Computed values

Q: What does r²SCAN give for Ti4FeAu3 intermetallic [P4/mmm, tetragonal] ((110) in-plane biaxial strain of +0.75%)?
A: The lattice strain Δd/d_0 of the (110) planes is -0.946 %.

Task: estimate the r²SCAN result for the cesium copper telluride Cs2CuTe2 [C2/m, monoclinic].
Answer: density of electronic states g(E) within roughly 0.2 eV on either side of the Fermi level 0.420 states/eV per atom

Task: estimate the HSE06 result for LaLi3Al2 intermetallic [P6/mmm, hexagonal] (+0.5% strain applied along the [11-20] axis).
Answer: V/N 20.8 A^3/atom

Q: What does r²SCAN+D3(BJ) give for TeAsI [C2/m, monoclinic]?
A: The V/N is 32.0 A^3/atom.

Task: estimate the PBEsol result for In4GaAlN3As3 [Cm].
Answer: V/N 19.4 A^3/atom

Q: What does PET-OMat-S (machine-learned potential) give for Mo3Pd5 intermetallic [Pmm2, orthorhombic]?
A: The V/N is 15.4 A^3/atom.

Task: estimate the SevenNet-l3i5 (machine-learned potential) result for CrCo2NiN [P4/mmm].
Answer: V/N 10.3 A^3/atom

Task: estimate the HSE06 result for SrScAg2Ga2 [P-3m1].
Answer: density of electronic states g(E) within roughly 0.2 eV on either side of the Fermi level 0.372 states/eV per atom, Voigt–Reuss–Hill shear modulus 36.32 GPa, Hill-averaged Young's modulus 90.28 GPa, elastic stiffness constant C11 146.7 GPa, elastic stiffness constant C12 47.31 GPa and elastic stiffness constant C13 17.32 GPa

Q: What does r²SCAN give for the indium gallium aluminum antimonide InGaAl3Sb5 [R3m, rhombohedral] (ordered R3m structure with 7% unlike-atom pairs)?
A: The E_rel (reference: R3m ordering, 14% unlike pairs) is 0.158 meV atom⁻¹.

Task: estimate the HSE06 result for CdCrO6I [P-31c, trigonal].
Answer: theoretical E_g 2.75 eV

Task: estimate the DD-r²SCANH result for C2Cl4N3P [Cmcm, orthorhombic] (ε = -3% along [001], all other strain components zero).
Answer: theoretical lowest direct bandgap 6.855 eV

Task: estimate the r²SCAN result for V2Ir intermetallic [I4/mmm, tetragonal].
Answer: E_f -0.43 eV/atom

Task: estimate the AM05 result for HfZrTiSiS8 [I-4] (remark: doubtful: it includes the strain energy of another functional's geometry).
Answer: E_f -1.05 eV/atom

Q: What does PBEsol give for the iron copper nitride Fe3CuN [Pm-3m, cubic]?
A: The net spin moment is 0.94 μB/atom.

Q: What does r²SCAN give for the indium gallium aluminum nitride InGa3Al4N8 [P3m1, trigonal] (+1.5% strain applied along the [0001] axis)?
A: The hole eff. mass (directional harmonic avg.) is 0.791 m0, the E(ε) − E(0) is 2.836 meV atom⁻¹ and the uniaxial normal stress (compression negative) is 5.324 GPa.

Task: estimate the PBEsol result for YLuSi2O7 [C2] (on the lattice of YLuGe2O7).
Answer: hole eff. mass (directional harmonic avg.) 3.029 m0

Task: estimate the PBEsol result for gamma-Ca2SiO4 [Pnma].
Answer: average electron effective mass 0.54 m0

Task: estimate the r²SCAN+D3(BJ) result for AlGa4N2As3 [R3m, rhombohedral] ((0001) in-plane biaxial strain of +2%).
Answer: density of electronic states g(E) within roughly 0.2 eV on either side of the Fermi level 0.060 states/eV per atom

Task: estimate the PET-OMat-S (machine-learned potential) result for the tantalum iridium phosphide Ta4Ir5P5 [I-4, tetragonal] (under 4 GPa).
Answer: V/N 17.9 A^3/atom

Task: estimate the PBEsol+SOC result for the zirconium aluminum boride Zr2AlB [R-3m, rhombohedral].
Answer: E_f -0.38 eV/atom

Task: estimate the BLYP result for the strontium niobium antimonide SrNbSb2 [R-3m, rhombohedral] (remark: doubtful: it includes the strain energy of another functional's geometry).
Answer: E_f -0.44 eV/atom

Q: What does r²SCAN give for the indium gallium zinc oxide InGaZnO4 [R3m, rhombohedral] ((10-10) in-plane biaxial strain of +0.5%)?
A: The E(ε) − E(0) is 0.409 meV atom⁻¹ and the average in-plane stress (tensile positive) is 1.219 GPa.

Q: What does r²SCAN give for chalcopyrite AlAgS2 ((100) in-plane biaxial strain of +1%)?
A: The E(ε) − E(0) is 0.862 meV atom⁻¹ and the average in-plane stress (tensile positive) is 0.671 GPa.

Q: What does PBEsol+SOC give for MnRhCoGe [F-43m]?
A: The theoretical E_g is 0.00 eV.